crystal	case	method	remark	result
the reaction AlI3* → AlI2* + I* on Al/Ir-terminated IrAl(110) precovered with 9.8 F per nm²	1.02 nm² cell	harmonic transition-state theory on r2SCAN+rVV10//rev-vdW-DF2	the same calculation in rev-vdW-DF2 missed its lab check on clean surfaces' barriers; the surface itself rearranges; the layer rearranges into a higher form than its reference, and a lower one may exist; an adsorbate has partly split; it may split as it lands; a ligand has nearly left the adsorbed molecule; the layer has a lower arrangement that the search missed; the barrier may be too high, as the path starts above the reactants' lowest state; the saddle has no imaginary mode on a rigid slab; the search may have missed a lower arrangement of the layer; may include a further rebuilding of the surface; may be too fast, as any rise to the separated fragments isn't counted	base-10 logarithm of the forward reaction rate constant in s⁻¹ at 200 °C 8.2; base-10 logarithm of the forward reaction rate constant in s⁻¹ at 300 °C 8.8; base-10 logarithm of the forward reaction rate constant in s⁻¹ at 400 °C 9.3
surface decomposition of CH3CH(CH3)NC(CH3)NC(CH3)CH3* to CH3CH(CH2)NC(CH3)NC(CH3)CH3* + H* on the Al termination of NiAl(100)	-	harmonic transition-state theory on RPBE//rev-vdW-DF2	-	base-10 logarithm of the forward reaction rate constant in s⁻¹ at 200 °C -1.3; base-10 logarithm of the forward reaction rate constant in s⁻¹ at 300 °C 1.0; base-10 logarithm of the forward reaction rate constant in s⁻¹ at 400 °C 2.6; log10(k_rev/s⁻¹) at 300 °C, per site at unit coverages -2.1; log10 of the reaction probability per incident gas molecule at 300 °C -4.2
the reaction AlH(N(CH3)2)* → Al(N(CH3)2)* + H* on Al-terminated Ni2Al3(10-11)	-	harmonic transition-state theory on optB88-vdW//rev-vdW-DF2	the same calculation in rev-vdW-DF2 missed its lab check on barriers; an earlier saddle may be higher	base-10 logarithm of the forward reaction rate constant in s⁻¹ at 200 °C 7.8; base-10 logarithm of the forward reaction rate constant in s⁻¹ at 300 °C 8.7; base-10 logarithm of the forward reaction rate constant in s⁻¹ at 400 °C 9.4; log10(k_rev/s⁻¹) at 300 °C, per site at unit coverages 9.4
elementary step NH3* + Br* → NH2* + HBr* on W(110)	-	harmonic transition-state theory on r2SCAN+rVV10//rev-vdW-DF2	the same calculation in rev-vdW-DF2 missed its lab check on barriers; a lower path, on which other bonds change too, may exist	log10 of the site-normalized forward rate constant in s⁻¹ at unit coverages, 200 °C -7.2; log10 of the site-normalized forward rate constant in s⁻¹ at unit coverages, 300 °C -3.8; log10 of the site-normalized forward rate constant in s⁻¹ at unit coverages, 400 °C -1.4; log10(k_rev/s⁻¹) at 300 °C, per site at unit coverages 10.6
fragmentation SiICH3(a) → CH3(a) + SiI(a) on (210)-oriented HfSi with silicon termination (axis convention b < c < a)	-	harmonic transition-state theory on optB88-vdW//rev-vdW-DF2	the same calculation in rev-vdW-DF2 missed its lab check on barriers	base-10 logarithm of the forward reaction rate constant in s⁻¹ at 200 °C -1.2; base-10 logarithm of the forward reaction rate constant in s⁻¹ at 300 °C 1.3; base-10 logarithm of the forward reaction rate constant in s⁻¹ at 400 °C 3.0; log10(k_rev/s⁻¹) at 300 °C, per site at unit coverages 8.1
RuCl2(CO)3* + B* → RuCl(CO)3* + BCl* on Ru(0001) predosed to 23.9 B per nm²	surface cell area 1.59 nm²	harmonic transition-state theory on rev-vdW-DF2	this method missed its lab check on clean surfaces' barriers; an adsorbed state may be short-lived; the barrier may be too high, as the path starts above the reactants' lowest state; the surface itself rearranges; the layer rearranges into a higher form than its reference, and a lower one may exist; the search may have missed a lower arrangement of the layer; may be too fast, as any rise to the separated fragments isn't counted	log10 of the site-normalized forward rate constant in s⁻¹ at unit coverages, 200 °C -9.1; log10 of the site-normalized forward rate constant in s⁻¹ at unit coverages, 300 °C -5.2; log10 of the site-normalized forward rate constant in s⁻¹ at unit coverages, 400 °C -2.5
I loss from adsorbed AlI3 to give AlI2* and I* on Al/Rh-terminated RhAl(110) with 15.8 atoms/nm² of predeposited Al	surface cell area 1.01 nm²	harmonic transition-state theory on rev-vdW-DF2	this method missed its lab check on clean surfaces' barriers; the surface itself rearranges; may be too fast, as any rise to the separated fragments isn't counted	base-10 logarithm of the forward reaction rate constant in s⁻¹ at 200 °C 10.7; base-10 logarithm of the forward reaction rate constant in s⁻¹ at 300 °C 11.0; base-10 logarithm of the forward reaction rate constant in s⁻¹ at 400 °C 11.2; log10 of the reaction probability per incident gas molecule at 300 °C 0.0
the reaction SiF2I* → SiFI* + F* on Co/Si-terminated CoSi2(110)	-	harmonic transition-state theory on optB88-vdW//rev-vdW-DF2	the same calculation in rev-vdW-DF2 missed its lab check on barriers	base-10 logarithm of the forward reaction rate constant in s⁻¹ at 200 °C 3.9; base-10 logarithm of the forward reaction rate constant in s⁻¹ at 300 °C 5.5; base-10 logarithm of the forward reaction rate constant in s⁻¹ at 400 °C 6.5; log10(k_rev/s⁻¹) at 300 °C, per site at unit coverages 9.8
AlH3–N(CH3)3 bond cleavage in adsorbed AlH3(N(CH3)3) on Mo(110) precovered by 5.3 Br/nm², giving AlH3* + N(CH3)3*	surface cell area 1.12 nm²	harmonic transition-state theory on rev-vdW-DF2	this method missed its lab check on clean surfaces' barriers; the layer rearranges into a higher form than its reference, and a lower one may exist; it may split as it lands; only an estimate, as no saddle converged; may be too fast, as any rise to the separated fragments isn't counted	base-10 logarithm of the forward reaction rate constant in s⁻¹ at 200 °C -3.5; base-10 logarithm of the forward reaction rate constant in s⁻¹ at 300 °C -0.4; base-10 logarithm of the forward reaction rate constant in s⁻¹ at 400 °C 1.8
HCOOH(a) → COOH(a) + H(a) on the Ir(211) surface with a preadsorbed fluorine density of 12.8 atoms/nm²	surface cell area 1.09 nm²	harmonic transition-state theory on r2SCAN+rVV10//rev-vdW-DF2	the same calculation in rev-vdW-DF2 missed its lab check on clean surfaces' barriers; the layer rearranges into a higher form than its reference, and a lower one may exist	base-10 logarithm of the forward reaction rate constant in s⁻¹ at 200 °C 1.8; base-10 logarithm of the forward reaction rate constant in s⁻¹ at 300 °C 3.6; base-10 logarithm of the forward reaction rate constant in s⁻¹ at 400 °C 4.9; log10(k_rev/s⁻¹) at 300 °C, per site at unit coverages 3.8
CHCCHC(ads) → CHCCH(ads) + C(ads) on Rh(100)	-	harmonic transition-state theory on optB88-vdW//rev-vdW-DF2	the same calculation in rev-vdW-DF2 missed its lab check on barriers	base-10 logarithm of the forward reaction rate constant in s⁻¹ at 200 °C 4.0; base-10 logarithm of the forward reaction rate constant in s⁻¹ at 300 °C 5.6; base-10 logarithm of the forward reaction rate constant in s⁻¹ at 400 °C 6.8; log10(k_rev/s⁻¹) at 300 °C, per site at unit coverages 2.2
Ta(CH2)(ads) → Ta(ads) + CH2(ads) on ε-TaN(10-11), N termination	-	harmonic transition-state theory on RPBE//rev-vdW-DF2	-	base-10 logarithm of the forward reaction rate constant in s⁻¹ at 200 °C 4.0; base-10 logarithm of the forward reaction rate constant in s⁻¹ at 300 °C 5.5; base-10 logarithm of the forward reaction rate constant in s⁻¹ at 400 °C 6.6; log10(k_rev/s⁻¹) at 300 °C, per site at unit coverages 9.6
the reaction SiH3CH3* → CH3* + SiH3* on Ni-terminated δ-Ni2Si(100) (axes b < a < c) precovered with 13.4 Si per nm²	1.05 nm² cell	harmonic transition-state theory on rev-vdW-DF2	this method missed its lab check on clean surfaces' barriers; the surface itself rearranges	base-10 logarithm of the forward reaction rate constant in s⁻¹ at 200 °C -4.2; base-10 logarithm of the forward reaction rate constant in s⁻¹ at 300 °C -1.5; base-10 logarithm of the forward reaction rate constant in s⁻¹ at 400 °C 0.5; log10(k_rev/s⁻¹) at 300 °C, per site at unit coverages -12.0; log10 of the reaction probability per incident gas molecule at 300 °C -13.1
the reaction Co(CH2CHCH2)(CO)3* → Co(CO)3* + CH2CHCH2* on Co/Si-terminated CoSi(100) precovered with 5.1 CH3 per nm²	1.56 nm² cell	harmonic transition-state theory on rev-vdW-DF2	this method missed its lab check on clean surfaces' barriers; the barrier may be too high, as the path starts above the reactants' lowest state; may be too fast, as any rise to the separated fragments isn't counted	base-10 logarithm of the forward reaction rate constant in s⁻¹ at 200 °C -4.6; base-10 logarithm of the forward reaction rate constant in s⁻¹ at 300 °C -1.6; base-10 logarithm of the forward reaction rate constant in s⁻¹ at 400 °C 0.6; base-10 logarithm of the reaction probability per incident gas molecule at 300 °C, if not blocked by the layer -10.6
the reaction Al(CH3)3F* → Al(CH3)3* + F* on Al-terminated Al3Ta(110) precovered with 8.6 C per nm²	1.4 nm² cell	harmonic transition-state theory on optB88-vdW//rev-vdW-DF2	the same calculation in rev-vdW-DF2 missed its lab check on clean surfaces' barriers; the surface itself rearranges; the layer rearranges into a lower form than its reference; the layer has a lower arrangement that the search missed; counts from the reactant's rearranged layer; may include a further rebuilding of the surface; further bonds break past the saddle	base-10 logarithm of the forward reaction rate constant in s⁻¹ at 200 °C 4.6; base-10 logarithm of the forward reaction rate constant in s⁻¹ at 300 °C 6.3; base-10 logarithm of the forward reaction rate constant in s⁻¹ at 400 °C 7.6
elementary step AlH(CH3)2* ⟶ AlH(CH3)* + CH3* on RuAl(100) (Al termination) precovered with 11.2 CO/nm²	surface cell area 1.07 nm²	harmonic transition-state theory on optB88-vdW//rev-vdW-DF2	the same calculation in rev-vdW-DF2 missed its lab check on clean surfaces' barriers; an adsorbed state may be short-lived; the layer rearranges into a higher form than its reference, and a lower one may exist; the barrier may be too low, as DFT didn't follow the whole path	base-10 logarithm of the forward reaction rate constant in s⁻¹ at 200 °C -11.7; base-10 logarithm of the forward reaction rate constant in s⁻¹ at 300 °C -7.7; base-10 logarithm of the forward reaction rate constant in s⁻¹ at 400 °C -5.0